formula & space group & system & method & remark & result \\
\hline
C15 ZrCo2 & Fd-3m & +0.5% biaxial strain in the (001) plane & EAM (force field) & - & energy relative to the unstrained cell 0.448 meV/atom; mean in-plane stress, positive in tension 1.027 GPa \\
Ti6ZnSn & P4/mmm & -3% uniaxial strain along [001] & MACE-MPA-0 (machine-learned potential) & - & energy relative to the unstrained cell 1.775 meV/atom; uniaxial stress, positive in tension -1.046 GPa \\
TiSn3Se8 & - & sheet, +1.5% uniaxial strain in its plane, at right angles to a shortest lattice vector & r²SCAN & - & energy relative to the unstrained cell 1.787 meV/atom; uniaxial stress, positive in tension 0.867 N/m \\
hcp Ni & P63/mmc & -2% biaxial strain in the (10-10) plane & MACE-MPA-0 (machine-learned potential) & - & energy relative to the unstrained cell 9.767 meV/atom; mean in-plane stress, positive in tension -7.367 GPa \\
orthorhombic AgCuNi12Zn2 & Cmmm & -1.5% biaxial strain in the (001) plane & PET-OMat-S (machine-learned potential) & - & energy relative to the unstrained cell 4.734 meV/atom; mean in-plane stress, positive in tension -4.393 GPa \\
tetragonal Al3Ni2Ru4SiTi2 & I4mm & -1% biaxial strain in the (001) plane & PET-OMat-S (machine-learned potential) & - & energy relative to the unstrained cell 3.363 meV/atom; mean in-plane stress, positive in tension -4.025 GPa \\
cassiterite (O2Sn) & - & +3% biaxial strain in the (100) plane, other dimensions held & GGA-PBEsol & doubtful: two programs disagree under PBEsol & energy relative to the unstrained cell 29.21 meV/atom \\
hanawaltite (Cl2Hg7O3) & - & -1% biaxial strain in the (001) plane & CHGNet 0.3.0 (machine-learned potential) & - & energy relative to the unstrained cell -0.293 meV/atom; mean in-plane stress, positive in tension -0.128 GPa \\
rutile-type O2Ta & - & -2.4% biaxial strain in the (110) plane & PET-MAD-S 1.6 (machine-learned potential) & - & energy relative to the unstrained cell 28.00 meV/atom; mean in-plane stress, positive in tension -17.46 GPa \\
rhombohedral ordered Bi2Se1.5Te1.5 & R3m & +2.4% uniaxial strain along [11-20], other dimensions held & rev-vdW-DF2 & - & energy relative to the unstrained cell 4.051 meV/atom; uniaxial stress, positive in tension 1.686 GPa \\
monoclinic C4H10N4O2 & P21/c & +5.4% shear strain between [010] and [001] & r²SCAN+D3(BJ) & - & energy relative to the unstrained cell 0.690 meV/atom; shear stress 0.547 GPa \\
orthorhombic Ge4NbTi2Zr3 & Amm2 & +0.8% biaxial strain in the (100) plane & PET-MAD-S 1.6 (machine-learned potential) & - & energy relative to the unstrained cell 1.707 meV/atom; mean in-plane stress, positive in tension 1.878 GPa \\
orthorhombic Al3As4Ga4N3 & Imm2 & +3% biaxial strain in the (010) plane & r²SCAN & - & energy relative to the unstrained cell 19.55 meV/atom; mean in-plane stress, positive in tension 5.928 GPa \\
CdZn4S2Se3 & R3m & +2.4% biaxial strain in the (0001) plane, other dimensions held & PET-OMat-S (machine-learned potential) & - & energy relative to the unstrained cell 10.69 meV/atom; mean in-plane stress, positive in tension 2.893 GPa \\
trigonal O2Pu2S & P-3m1 & +1.6% uniaxial strain along [0001] & MACE-MPA-0 (machine-learned potential) & - & energy relative to the unstrained cell 2.051 meV/atom; uniaxial stress, positive in tension 2.392 GPa \\
nevskite (BiSe) & P-3m1 & +1.5% uniaxial strain along [1-100], other dimensions held & SevenNet-l3i5+D3(BJ) (machine-learned potential) & - & energy relative to the unstrained cell 1.285 meV/atom; uniaxial stress, positive in tension 0.923 GPa \\
triclinic CGeSi6Sn4 & P1 & -1.5% biaxial strain in the (010) plane, other dimensions held & PET-MAD-S 1.6 (machine-learned potential) & - & energy relative to the unstrained cell 5.918 meV/atom; mean in-plane stress, positive in tension -2.888 GPa \\
Cs2U2O7 & C2/m & +2.25% biaxial strain in the (001) plane, other dimensions held & GGA-PBEsol & - & energy relative to the unstrained cell 12.48 meV/atom; mean in-plane stress, positive in tension 4.274 GPa \\
WPtNi2Al4 & R3m & +2.25% uniaxial strain along [11-20] & EAM (force field) & - & energy relative to the unstrained cell -13.28 meV/atom; uniaxial stress, positive in tension -3.251 GPa \\
monoclinic ordered Ru3Al2Si0.5Ge0.5 & C2/m & -1% uniaxial strain along [100] & SevenNet-0 (machine-learned potential) & - & energy relative to the unstrained cell 0.614 meV/atom; uniaxial stress, positive in tension -1.426 GPa \\
monoclinic C8H6S2 & P21/c & +1.5% uniaxial strain along [001] & r²SCAN+D3(BJ) & - & energy relative to the unstrained cell 0.043 meV/atom; uniaxial stress, positive in tension 0.069 GPa \\
δ-WN & P-6m2 & +4.5% shear strain between [0001] and [1-100] & CHGNet 0.3.0 (machine-learned potential) & - & energy relative to the unstrained cell 4.584 meV/atom; shear stress 2.696 GPa \\
rhombohedral AlIn6P5Sb2 & R3m & +2.4% biaxial strain in the (0001) plane, other dimensions held & GGA-PBEsol & - & energy relative to the unstrained cell 12.73 meV/atom; mean in-plane stress, positive in tension 3.002 GPa \\
tetragonal ordered La2Zn0.5Cd0.5As4 & I-42m & +1% uniaxial strain along [100] & PET-OMat-S (machine-learned potential) & - & energy relative to the unstrained cell 0.819 meV/atom; uniaxial stress, positive in tension 1.023 GPa \\